monoclinic HfO2 in P21/c, interstitial F, net spin 1 μB at charge 0 and 0 μB at charge -1, in a metastable form at charge 0 by DFT (r2SCAN) (remark: the host also self-traps holes; from an extrapolated curve; such barriers missed their lab check, and real ones can be far lower) -> classical capture barrier from the configuration-coordinate curves (hole capture at charge -1) 0.09 eV, Marcus capture barrier (hole capture at charge -1) 0.11 eV
SiF2CH3 on Ru(0001) by RPBE//rev-vdW-DF2 (remark: the same calculation in rev-vdW-DF2 missed its lab check) -> formation energy (against CH4(g), SiH4(g), HF(g) and H2(g)) -2.41 eV